DFT results

crystal  case  functional  remark  average initial-state chemical shift in Ga 1s binding energy for the 10 sites that are 4-fold coordinated by oxygen, referenced to the mean over all gallium sites [eV]  average initial-state chemical shift in Ga 1s binding energy for the 13 sites that are 5-fold coordinated by oxygen, referenced to the mean over all gallium sites [eV]
amorphous In-Ga mixed oxide with a molar In-to-Ga ratio of 2:1  24 Ga atoms, pristine structure from quench run 5  r2SCAN  not checked against measurements; a learned potential made the glass  0.15  -0.08